First-principles data

| Crystal | Symmetry | Functional | Remark | Result |
|---|---|---|---|---|
| CuBaSb | P6$_{3}$/mmc | r²SCAN+rVV10 | - | C11 108 GPa; C12 30.7 GPa; C13 29.1 GPa; C33 75.1 GPa; C44 32.6 GPa |
| C18H20N6O10 | C2 | r²SCAN+rVV10 | - | C11 49.4 GPa; C12 14.1 GPa; C13 18.1 GPa; C22 28.6 GPa; C23 12.7 GPa; C33 21.4 GPa |
| Tb4FeGa6Ge6 | Im-3m | r²SCAN | - | C11 126 GPa; C12 61.1 GPa; C44 45.6 GPa |
| SnRh$_{3}$B | I4/mcm | r²SCAN | - | C11 311 GPa; C12 167 GPa; C13 164 GPa; C33 338 GPa; C44 49.2 GPa; C66 81.4 GPa |
| Ru$_{3}$Ti$_{2}$Sc | P4/mmm | r²SCAN | - | C11 393 GPa; C12 110 GPa; C13 108 GPa; C33 368 GPa; C44 76.2 GPa; C66 75.2 GPa |
| C$_{12}$H$_{16}$N$_{2}$O$_{12}$ | P$\bar{1}$ | r²SCAN+rVV10 | - | C11 57.0 GPa; C12 16.1 GPa; C13 29.3 GPa; C22 27.6 GPa; C23 15.9 GPa; C33 34.0 GPa |
| C$_{9}$H$_{11}$AlO$_{2}$S | P$\bar{1}$ | r²SCAN+rVV10 | - | C44 5.1 GPa; C55 7.2 GPa; C66 6.3 GPa; C14 -2.7 GPa; C15 0.0 GPa; C16 0.1 GPa |
| Zr2Ni2Rh | P4/mbm | r²SCAN | elastically unstable | C11 174 GPa; C12 205 GPa; C13 144 GPa; C33 205 GPa; C44 63.2 GPa; C66 57.7 GPa |
| Pd$_{2}$Ca$_{3}$P$_{3}$ | Cmcm | r²SCAN | - | C44 43.7 GPa; C55 48.6 GPa; C66 34.8 GPa |
| Mg$_{4}$TeSe$_{3}$ | R3m | r²SCAN+rVV10 | - | C11 73.5 GPa; C12 35.6 GPa; C13 31.0 GPa; C33 79.3 GPa; C44 13.4 GPa; C14 6.7 GPa |
| Nb$_{2}$Ta$_{3}$ | I4/mmm | r²SCAN | - | C11 268 GPa; C12 154 GPa; C13 155 GPa; C33 269 GPa; C44 49.1 GPa; C66 50.4 GPa |
| Cr$_{2}$SrRb$_{2}$O$_{8}$ | R$\bar{3}$m | r²SCAN | - | C11 60.9 GPa; C12 36.2 GPa; C13 27.5 GPa; C33 80.6 GPa; C44 20.6 GPa; C14 0.2 GPa |
| TiIrP | Pnma | r²SCAN | - | C11 339 GPa; C12 189 GPa; C13 175 GPa; C22 362 GPa; C23 170 GPa; C33 441 GPa |
| NaAlO2 | Pna21 | r²SCAN | - | C44 64.8 GPa; C55 33.7 GPa; C66 64.6 GPa |
| Rh3PtZn4 | R-3m | r²SCAN | - | C11 327 GPa; C12 142 GPa; C13 123 GPa; C33 345 GPa; C44 73.4 GPa; C14 -26.9 GPa |
| Ni$_{2}$Mg$_{3}$Tb$_{2}$ | Cmmm | r²SCAN | - | C44 28.6 GPa; C55 41.1 GPa; C66 46.6 GPa |
| InZrIr$_{2}$ | I4/mmm | r²SCAN | - | C11 299 GPa; C12 156 GPa; C13 167 GPa; C33 328 GPa; C44 108 GPa; C66 137 GPa |
| InPd$_{4}$Sb$_{3}$ | Imm2 | r²SCAN | - | C11 150 GPa; C12 92.6 GPa; C13 109 GPa; C22 161 GPa; C23 93.4 GPa; C33 145 GPa |
| Pd4Cu3Sb2 | C2/m | r²SCAN | - | C44 47.6 GPa; C55 28.9 GPa; C66 49.9 GPa; C15 14.2 GPa; C25 -7.6 GPa; C35 -12.5 GPa |
| lead thiosilicate | P2$_{1}$/c | r²SCAN | - | C11 31.3 GPa; C12 6.8 GPa; C13 16.4 GPa; C22 36.1 GPa; C23 9.7 GPa; C33 44.5 GPa |
| Fe$_{2}$TeSe$_{3}$ | Pm | r²SCAN | - | C44 31.7 GPa; C55 35.9 GPa; C66 30.8 GPa; C15 0.9 GPa; C25 -4.4 GPa; C35 -5.7 GPa |
| Pd$_{5}$Ni$_{2}$La$_{4}$ | P2/m | r²SCAN | - | C46 1.1 GPa |
| Al$_{3}$MgY$_{6}$ | P2$_{1}$/m | r²SCAN | - | C11 80.7 GPa; C12 37.9 GPa; C13 26.5 GPa; C22 93.3 GPa; C23 27.9 GPa; C33 104 GPa |
| Co$_{3}$Ca$_{2}$O$_{8}$ | P$\bar{1}$ | r²SCAN+U | - | C45 -0.8 GPa; C46 17.5 GPa; C56 4.1 GPa |